Within PBE, TiZrBa$_{2}$O$_{6}$ (#99) (+1% biaxial strain in the (001) plane) is found to have a strain energy per atom of 2.514 meV/atom and an avg. in-plane stress (+ = tension) of 2.854 GPa.
GeSi$_{7}$ (#6) (-2.4% uniaxial strain along [001]) was studied in GFN1-xTB (tight binding), where its strain energy per atom equals 5.055 meV/atom and its stress along the uniaxial loading direction (positive for tension) equals -3.002 GPa.
GeSi$_{2}$O$_{6}$ (#5) (+4.5% shear strain between [100] and [010]) was studied in PBE, where its strain energy per atom equals 2.566 meV/atom and its tangential stress equals 1.325 GPa.
AgHf$_{2}$ (#139) (+1.5% biaxial strain in the (001) plane) was studied in CHGNet 0.3.0 (machine-learned potential) (remark: doubtful: it relaxed to a cell whose proportions differ from the given one's by over 8%), where its strain energy per atom equals 1.782 meV/atom and its avg. in-plane stress (+ = tension) equals 0.886 GPa.
Within PBEsol, GaAlP2 (P-4m2) (+1.5% uniaxial strain along [100]) is found to have a strain energy per atom of 1.691 meV/atom and a stress along the uniaxial loading direction (positive for tension) of 1.863 GPa.
W$_{2}$GaCuO$_{8}$ (#3) (-3% uniaxial strain along [100], other dimensions held) was studied in PBE, where its strain energy per atom equals 7.922 meV/atom and its stress along the uniaxial loading direction (positive for tension) equals -7.253 GPa.
ZnMgNa$_{2}$As$_{2}$ (#115) (+2% biaxial strain in the (001) plane) was studied in PET-MAD-S 1.6 (machine-learned potential), where its strain energy per atom equals 4.625 meV/atom and its avg. in-plane stress (+ = tension) equals 1.686 GPa.
Within GFN1-xTB (tight binding), Ti$_{4}$ZrN$_{5}$ (#12) (-3% uniaxial strain along [010]) is found to have a strain energy per atom of 8.490 meV/atom and a stress along the uniaxial loading direction (positive for tension) of -11.20 GPa.
rock-salt YN (Fm-3m) (+0.8% uniaxial strain along [110]) was studied in PET-OMat-S+D3(BJ) (machine-learned potential), where its strain energy per atom equals 0.805 meV/atom and its stress along the uniaxial loading direction (positive for tension) equals 2.269 GPa.
SbFeO$_{3}$ (#160) (+4.5% uniaxial strain along [1-100], other dimensions held) was studied in PET-OMat-S (machine-learned potential), where its strain energy per atom equals 14.50 meV/atom and its stress along the uniaxial loading direction (positive for tension) equals 7.158 GPa.
soda niter (NaNO$_{3}$) (+2.4% biaxial strain in the (0001) plane, other dimensions held) was studied in PBE+D3, where its strain energy per atom equals 3.807 meV/atom and its avg. in-plane stress (+ = tension) equals 1.850 GPa.
A 2D slab of MoWTe$_{4}$ (-1.6% biaxial strain in its plane) was studied in Stillinger-Weber (force field), where its strain energy per atom equals 6.384 meV/atom and its average in-plane stress σ$_{2D}$ (+ tensile, − compressive) equals -1.790 N/m.
Within PBE, Ag$_{3}$LiCl$_{4}$ (#215) (-3% biaxial strain in the (001) plane) is found to have a strain energy per atom of 2.137 meV/atom and an avg. in-plane stress (+ = tension) of -0.416 GPa.
Within PBEsol, PtZrSi (#62) (-1.5% biaxial strain in the (001) plane) is found to have a strain energy per atom of 8.613 meV/atom and an avg. in-plane stress (+ = tension) of -5.795 GPa.
InAl$_{3}$La$_{2}$ (#25) (-1% biaxial strain in the (001) plane) was studied in PET-OMAD-S (machine-learned potential), where its strain energy per atom equals 1.532 meV/atom and its avg. in-plane stress (+ = tension) equals -1.024 GPa.
Within rev-vdW-DF2, a sheet of GeSb2Se4 (+1.5% biaxial strain in its plane) is found to have a strain energy per atom of 2.810 meV/atom and an average in-plane stress σ$_{2D}$ (+ tensile, − compressive) of 1.521 N/m.
Within rev-vdW-DF2, Nb$_{4}$S$_{5}$Se$_{3}$ (#156) (+1% biaxial strain in the (0001) plane) is found to have a strain energy per atom of 2.881 meV/atom and an avg. in-plane stress (+ = tension) of 2.088 GPa.
In$_{2}$TeS (#69) (+1.6% biaxial strain in the (001) plane) was studied in PBEsol, where its strain energy per atom equals 2.068 meV/atom and its avg. in-plane stress (+ = tension) equals 0.883 GPa.
Within PBE+D3(BJ), cubic BP (-3% uniaxial strain along [110]) is found to have a strain energy per atom of 13.19 meV/atom and a stress along the uniaxial loading direction (positive for tension) of -12.31 GPa.
AlGaCu$_{2}$O$_{4}$ (#12) (-0.5% biaxial strain in the (001) plane) was studied in PET-OMat-S (machine-learned potential), where its strain energy per atom equals 0.653 meV/atom and its avg. in-plane stress (+ = tension) equals -1.930 GPa.
Within PBEsol, Ga$_{6}$N$_{5}$P (#8) (+3% biaxial strain in the (001) plane) is found to have a strain energy per atom of 19.75 meV/atom and an avg. in-plane stress (+ = tension) of 8.120 GPa.
Within PBEsol, InCsCl$_{4}$ (#137) (-2.25% biaxial strain in the (001) plane) is found to have a strain energy per atom of 2.719 meV/atom and an avg. in-plane stress (+ = tension) of -0.464 GPa.
Within PET-OMAD-S+D3(BJ) (machine-learned potential), ZnCd$_{3}$Te$_{2}$Se$_{2}$ (#38) (-3.6% uniaxial strain along [001]) is found to have a strain energy per atom of 2.838 meV/atom and a stress along the uniaxial loading direction (positive for tension) of -0.805 GPa.
Within PET-OMat-S (machine-learned potential), antifluorite Na$_{2}$S (-1.6% biaxial strain in the (001) plane) is found to have a strain energy per atom of 1.998 meV/atom and an avg. in-plane stress (+ = tension) of -0.901 GPa.
PdNiGe2 (P21/c) (+3% biaxial strain in the (001) plane, other dimensions held) was studied in SevenNet-0 (machine-learned potential), where its strain energy per atom equals 19.43 meV/atom and its avg. in-plane stress (+ = tension) equals 6.330 GPa.
HfSrLi$_{2}$Ge$_{2}$ (#189) (-3.6% uniaxial strain along [11-20]) was studied in PBE, where its strain energy per atom equals 7.434 meV/atom and its stress along the uniaxial loading direction (positive for tension) equals -3.173 GPa.
PtPdSi$_{2}$ (#31) (+3% biaxial strain in the (001) plane) was studied in PET-OMAD-S (machine-learned potential), where its strain energy per atom equals 18.02 meV/atom and its avg. in-plane stress (+ = tension) equals 6.425 GPa.
SiC (#119) (-2% biaxial strain in the (001) plane) was studied in Tersoff (force field), where its strain energy per atom equals 7.885 meV/atom and its avg. in-plane stress (+ = tension) equals -5.962 GPa.
Within PBE, wurtzite CdS (+1.5% biaxial strain in the (0001) plane) is found to have a strain energy per atom of 3.238 meV/atom and an avg. in-plane stress (+ = tension) of 1.280 GPa.
Ta$_{2}$InLuO$_{8}$ (#3) (+1.5% biaxial strain in the (001) plane) was studied in r²SCAN, where its strain energy per atom equals 4.907 meV/atom and its avg. in-plane stress (+ = tension) equals 4.167 GPa.
AgLi$_{4}$Cl$_{5}$ (#166) (+1% uniaxial strain along [11-20]) was studied in LDA, where its strain energy per atom equals 0.255 meV/atom and its stress along the uniaxial loading direction (positive for tension) equals 0.498 GPa.
beta-NaFeO2-type ZnGeN$_{2}$ (+2.4% biaxial strain in the (010) plane, other dimensions held) was studied in SevenNet-0 (machine-learned potential), where its strain energy per atom equals 15.38 meV/atom and its avg. in-plane stress (+ = tension) equals 8.329 GPa.